Calculated properties

We ran hybrid DFT (HSE06) on ZnTiMg (space group P4/nmm, tetragonal) (fixed MgHfZn cell) and found that its wavenumber of the lowest-lying optical phonon at the Brillouin zone centre (negative if imaginary) is 91.70 cm-1.
We ran LDA+SOC on SnMoO2 (space group C2/m, monoclinic) and found that its theoretical Eg is 0.00 eV.
We ran r2SCAN+D3(BJ) on W2SeSTe2 (space group P1, triclinic) (remark: doubtful) and found that its average electron effective mass is 0.66 m_e.
When NbCaNO2 (space group I4cm, tetragonal) is calculated with DFT (PBEsol), the single-crystal elastic constant C33 is 233.2 GPa, the single-crystal elastic constant C44 is 20.54 GPa, the maximum zone-centre vibrational frequency of the computational cell is 912.8 cm-1 and the Poisson's ratio (Hill) is 0.343.
We ran DFT (PBEsol) on RuPt2 (space group P-3m1) (remark: without LO-TO splitting) and found that its highest optical phonon frequency at Γ is 212 cm-1.
We ran DFT (r2SCAN) on SnGe8Si3 (space group P3m1) and found that its a-axis length is 4.006 Å, its c is 19.88 Å, its calculated density is 4.712 g/cc and its average nearest-neighbor distance ⟨dNN⟩ is 2.440 Å.
We ran DFT (PBEsol) on La2HfZrO7 (space group Cm) and found that its ε(0) is 11.7.
When GeO2 (space group Ima2) (-1% uniaxial strain along [100]) is calculated with PET-OMat-S (machine-learned potential), the energy relative to the unstrained structure is 0.259 meV atom⁻¹ and the applied uniaxial stress (σ > 0 for tension) is -0.402 GPa.
We ran hybrid DFT (HSE06) on BaGeF4 (space group Amm2, orthorhombic) (remark: doubtful: it includes the strain energy of another functional's geometry) and found that its ΔEf is -3.04 eV atom⁻¹.
We ran MS1 on CaBaBO3F (space group P-6, hexagonal) and found that its theoretical direct band gap is 3.942 eV.
When CaLi2OS (space group P4/mmm, tetragonal) is calculated with SevenNet-l3i5 (machine-learned potential), the single-crystal elastic constant C44 is 35.88 GPa, the Poisson's ratio (Hill) is 0.238, the vL (polycrystal) is 7.400 km s⁻¹, the isotropic aggregate VS is 4.337 km s⁻¹ and the θD^el is 583.6 K.
When AgBTeSe (space group I2_12_12_1, orthorhombic) is calculated with r2SCAN+rVV10 (remark: doubtful: the cell and its end members may not have kept one structure), the energy relative to the composition-weighted average of AgBSe2 and AgBTe2 in their I-42d forms is 6.374 meV atom⁻¹.